{"formula": "Al(NEt2)3 adsorbed on bare Cu(111)", "case": "coverage 0.67 per nm², intact", "xc": "r²SCAN+rVV10", "Bader charge on the adsorbate (net, positive for electron loss) [e]": 0.16, "ΔΦ [eV]": -1.08}
{"formula": "HCl on AlN(10-10) with full NH2 coverage of the top Al atoms and full H coverage of the top N atoms (one per atom)", "case": "not dissociated, surface concentration 1.08E14 cm-2", "xc": "r²SCAN+rVV10", "remark": "at best metastable, as a reacted form is lower in r2SCAN+rVV10", "Bader charge on the adsorbate (net, positive for electron loss) [e]": -0.01, "E_vac(after adsorption) − E_vac(before adsorption) [eV]": -0.23}
{"formula": "COS adsorbate on the (0001) surface of α-quartz SiO2 with a geminal silanol coverage of 9.7 per nm²", "case": "not dissociated, surface concentration 0.70E14 cm-2", "xc": "r²SCAN+rVV10", "Bader charge on the adsorbate (net, positive for electron loss) [e]": 0.00, "E_vac(after adsorption) − E_vac(before adsorption) [eV]": -0.17}
{"formula": "SF6 adsorbed on an amorphous Al2O3 surface carrying 7.2 F per nm²", "case": "not dissociated, surface concentration 0.90E14 cm-2", "xc": "r²SCAN+rVV10", "remark": "one small patch, and a learned potential made the glass; the surface is metastable, as it has a lower form", "Bader charge on the adsorbate (net, positive for electron loss) [e]": -0.01, "E_vac(after adsorption) − E_vac(before adsorption) [eV]": -0.58}
{"formula": "CH3C(CH3)NH2 adsorbed on the Rh (111) facet", "xc": "rev-vdW-DF2", "Bader charge on the adsorbate (net) [e]": 0.06, "work function change upon adsorption at one adsorbate per 1.01 nm² [eV]": -1.09, "maximum harmonic vibrational wavenumber of the adsorbate [cm⁻¹]": 3401}
{"formula": "TiI4 adsorbed on bare NiSi(010), in the setting Pnma, whose b is the shortest axis", "case": "coverage 0.89 per nm², intact", "xc": "r²SCAN+rVV10", "remark": "partly dissociated, with a bond stretched by over 18%; the thin slab distorts; the surface is metastable, as it has a lower form; at best metastable, as a reacted form is lower in r2SCAN+rVV10", "Bader charge on the adsorbate (net, positive for electron loss) [e]": -0.15, "ΔΦ [eV]": 0.02}
{"formula": "TMA/RuO2(110) (clean surface)", "case": "not dissociated, surface concentration 0.85E14 cm-2", "xc": "r²SCAN+rVV10", "remark": "the slab's magnetism is unchecked; the slab's magnetism is probably much exaggerated; at best metastable, as a reacted form is lower in r2SCAN+rVV10", "Bader charge on the adsorbate (net, positive for electron loss) [e]": 0.63, "ΔΦ [eV]": -0.37, "magnitude of the net Hirshfeld spin moment on the adsorbate [Bohr magnetons]": 0.02}
{"formula": "CC(O)CHCO adsorbed on the Ru (10-11) facet", "xc": "rev-vdW-DF2", "Bader charge on the adsorbate (net) [e]": -1.65, "work function change upon adsorption at one adsorbate per 0.93 nm² [eV]": -0.15, "maximum harmonic vibrational wavenumber of the adsorbate [cm⁻¹]": 3083}
{"formula": "NF3 on mono-Cl-terminated Ge(100)-(2×1), both dimer atoms carrying one Cl each", "case": "not dissociated, surface concentration 0.78E14 cm-2", "xc": "r²SCAN+rVV10", "remark": "at best metastable, as a reacted form is lower in r2SCAN+rVV10", "Bader charge on the adsorbate (net, positive for electron loss) [e]": -0.02, "E_vac(after adsorption) − E_vac(before adsorption) [eV]": 0.07}
{"formula": "Cl2 on O-terminated TiN(111), with a full O layer occupying the next N layer's sites", "case": "not dissociated, surface concentration 1.08E14 cm-2", "xc": "r²SCAN+rVV10", "remark": "an idealized termination; at best metastable, as a reacted form is lower in r2SCAN+rVV10", "Bader charge on the adsorbate (net, positive for electron loss) [e]": 0.01, "ΔΦ [eV]": -0.03}
{"formula": "CH* on Al-terminated θ-CuAl2(001)", "xc": "rev-vdW-DF2", "Bader charge on the adsorbate (net) [e]": -2.06, "work function change upon adsorption at one adsorbate per 1.46 nm² [eV]": 0.01, "maximum harmonic vibrational wavenumber of the adsorbate [cm⁻¹]": 3000}
{"formula": "atomic H coadsorbed with 6.2 preadsorbed Br atoms per nm² on Mo(110)", "case": "lateral cell area: 1.12 nm²", "xc": "rev-vdW-DF2", "Bader charge on the adsorbate (net) [e]": -0.42, "Δφ on adsorption [eV]": 0.01, "maximum harmonic vibrational wavenumber of the adsorbate [cm⁻¹]": 1212}
{"formula": "ZnEt2 adsorbed on bare β-Ga2O3(010)", "case": "not dissociated, surface concentration 0.73E14 cm-2", "xc": "r²SCAN+rVV10", "remark": "the surface is metastable, as it has a lower form; at best metastable, as a reacted form is lower in r2SCAN+rVV10", "Bader charge on the adsorbate (net, positive for electron loss) [e]": 0.36, "E_vac(after adsorption) − E_vac(before adsorption) [eV]": -0.95}
{"formula": "atomic O adsorbed on θ-TaN(0001), with a full layer of NH in the places of the next N", "case": "adsorbate density 1.12 nm^-2", "xc": "r²SCAN+rVV10", "remark": "the program warned about an electronic state; an idealized termination; a bond of the surface opens", "Bader charge on the adsorbate (net, positive for electron loss) [e]": -1.04, "ΔΦ [eV]": 0.67, "magnitude of the net Hirshfeld spin moment on the adsorbate [Bohr magnetons]": 0.00}
{"formula": "CCH2CH2CCCH2CHC adsorbed on the Ir (111) facet", "xc": "rev-vdW-DF2", "Bader charge on the adsorbate (net) [e]": -0.77, "work function change upon adsorption at one adsorbate per 1.03 nm² [eV]": -1.35, "maximum harmonic vibrational wavenumber of the adsorbate [cm⁻¹]": 3042}
{"formula": "Al(CH3)3* on Al/Ni-terminated NiAl(110) precovered with 4.3 CO/nm²", "case": "lateral cell area: 0.94 nm²", "xc": "rev-vdW-DF2", "Bader charge on the adsorbate (net) [e]": -0.07, "Δφ on adsorption [eV]": -0.16, "maximum harmonic vibrational wavenumber of the adsorbate [cm⁻¹]": 3008}